{"compound": "Ba3TmRu2O9", "space_group": "P63/mmc", "method": "r2SCAN shifted to the HSE06 gap", "n_⊥c (λ = 589 nm)": 2.07, "refractive index n_c at 589 nm": 2.92}
{"compound": "Ge2S14Y6Zn", "space_group": "P3", "method": "r2SCAN shifted to the HSE06 gap", "n_⊥c (λ = 589 nm)": 2.69, "refractive index n_c at 589 nm": 2.73}
{"compound": "ErF5Sr", "space_group": "C2/c", "method": "r2SCAN shifted to the HSE06 gap", "refractive index at 589 nm in a direction 40° from the a axis": 1.51, "n at 589 nm along the indicatrix axis 43° from the crystallographic c axis": 1.53, "refractive index n_b at 589 nm": 1.53}
{"compound": "Na2Cr2AsSe6", "space_group": "C2/m", "method": "r2SCAN shifted to the HSE06 gap", "refractive index n for 589 nm light polarised normal to (001)": 2.97, "refractive index at 589 nm for light polarized along a": 3.79, "refractive index n_b at 589 nm": 3.89}